Calculations on tetragonal GaLa3Pd12 [P4/mmm] with r2SCAN yield a mean La Bader volume of 18.1 Å3, a mean Pd Bader volume of 17.9 Å3 and a mean Ga Bader volume of 12.4 Å3. With r2SCAN, we obtain for Mg2Rh12P7 [P-6] a Re εr at 633 nm wavelength of 6.2 and an ε2 at 633 nm of 21. With HSE06, we obtain for monoclinic KNp2S4 [P2/m] a calculated bandgap energy of 0.67 eV. With r2SCAN, we obtain for the 99Ru Mössbauer parameters of monoclinic Ag2O4Ru [C2/m] a Ru Mössbauer shift δ (w.r.t. Ru metal) of 0.14 mm/s, a quadrupole coupling eQV_zz at the Ru site of 0.56 mm/s, an electric field gradient (EFG) Vzz at ruthenium nuclei of 7.18 ×10²¹ V/m² and a ruthenium electric field gradient (EFG) asymmetry parameter of 0.82. With r2SCAN, we obtain for rhombohedral Ag2AuBa [R3m] an atomic volume of 26.9 Å³/atom. With r2SCAN+U, we obtain for K2CoPd2O6 [C2/m] a net magnetic moment μ of 0.27 μ_B/atom. Calculations on monoclinic In2Mg3Zn2 [C2/m] with r2SCAN yield a mean Bader charge on magnesium atoms of 1.44 e, a mean Bader charge on zinc atoms of -1.04 e and a mean Bader charge on indium atoms of -1.12 e. With r2SCAN, we obtain for orthorhombic ordered Na0.75Li0.25H [Cmmm] a DOS effective mass md* of the conduction band of 0.77 m0, an effective density of states for electrons at T = 300 K of 1.7e+19 cm^-3, a CB1–CB2 separation of 0.25 eV, an effective mass (holes) of 1.2 m0, a DOS effective mass m*_DOS (holes) of 1.5 m0 and a NV (300 K) of 4.4e+19 cm^-3. Calculations on orthorhombic K2N2O5S [Pnma] with r2SCAN shifted to the HSE06 gap yield a long-wavelength refractive index of 1.66, a high-frequency dielectric constant ε∞ of 2.76, an index of refraction at 589 nm of 1.69, an optical birefringence (λ → ∞) of 0.201, a birefringence Δn at 589 nm of 0.234 and an Abbe number of 28. Calculations on cubic FeGaNiTi [F-43m] with r2SCAN yield a Ti 3d projected DOS at the Fermi level (states/eV per Ti atom) of 0.49, a Fe 3d projected DOS at the Fermi level (states/eV per Fe atom) of 0.47, a Ni 3d projected DOS at the Fermi level (states/eV per Ni atom) of 0.42, a Ga 4s projected DOS at the Fermi level (states/eV per Ga atom) of 0.017 and a Ga 4p projected DOS at the Fermi level (states/eV per Ga atom) of 0.18. Calculations on rhombohedral Pm6S12U [R-3] with r2SCAN+rVV10 shifted to the HSE06 gap yield a long-wavelength refractive index of 2.52, a high-frequency dielectric constant ε∞ of 6.36, an index of refraction at 589 nm of 2.76, an optical birefringence (λ → ∞) of 0.045, a birefringence Δn at 589 nm of 0.075 and an E_onset (direct absorption, α = 1/μm) of 2.37 eV. With HSE06, we obtain for monoclinic F7Rb3Y [Cm] a calculated bandgap energy of 3.14 eV. With r2SCAN, we obtain for monoclinic NaSSe3V2 [Pm] a net magnetic moment μ of 0.43 μ_B/atom. With r2SCAN, we obtain for cubic As3GeY4 [Pm-3m] a R(450 nm) of 30 %, a R(550 nm) of 31 %, a R(633 nm) of 32 % and a R(650 nm) of 33 %. With r2SCAN, we obtain for orthorhombic AgBaSi [Immm] a bare plasma frequency ωpl of 3.07 eV, a r.m.s. Fermi speed of 4.22 ×10⁵ m/s, a ρλ of 26.8 ×10⁻¹⁶ Ω m², a minimum unscreened plasma frequency of 1.41 eV, a largest principal plasma frequency of 3.70 eV and a best-axis ρλ of 18.6 ×10⁻¹⁶ Ω m². Calculations on tavorite-type basic iron sulfate [C2/c] with r2SCAN+U yield a crystal density of 3.29 g/cm^3.